First-principles data

PdSnSe4 (P2/m) by r²SCAN+rVV10 -> Bader volume averaged over Pd sites 15.8 Å³, Bader volume averaged over Sn sites 16.8 Å³, Bader volume averaged over Se sites 26.5 Å³
Sc3CrB7 (No. 63) by r2SCAN meta-GGA -> Bader volume averaged over Sc sites 9.7 Å³, Bader volume averaged over Cr sites 9.1 Å³, Bader volume averaged over B sites 10.2 Å³
CsCl-type HoZn by r2SCAN meta-GGA -> Bader volume averaged over Ho sites 18.4 Å³, Bader volume averaged over Zn sites 25.5 Å³
Sc2SiS (No. 63) by r2SCAN meta-GGA -> Bader volume averaged over Sc sites 11.2 Å³, Bader volume averaged over Si sites 24.0 Å³, Bader volume averaged over S sites 25.3 Å³
HfV2Pd9 (No. 139) by r2SCAN meta-GGA -> Bader volume averaged over Hf sites 12.3 Å³, Bader volume averaged over V sites 10.3 Å³, Bader volume averaged over Pd sites 16.4 Å³
Tl2AgScCl6 (No. 148) by r²SCAN+rVV10 -> Bader volume averaged over Tl sites 31.3 Å³, Bader volume averaged over Ag sites 18.4 Å³, Bader volume averaged over Sc sites 9.5 Å³, Bader volume averaged over Cl sites 28.5 Å³
WNi2Rh2 (No. 12) by r2SCAN meta-GGA -> Bader volume averaged over W sites 13.3 Å³, Bader volume averaged over Ni sites 10.9 Å³, Bader volume averaged over Rh sites 14.6 Å³
ScRhIrZn (No. 47) by r2SCAN meta-GGA -> Bader volume averaged over Sc sites 9.1 Å³, Bader volume averaged over Rh sites 18.2 Å³, Bader volume averaged over Ir sites 20.6 Å³, Bader volume averaged over Zn sites 11.3 Å³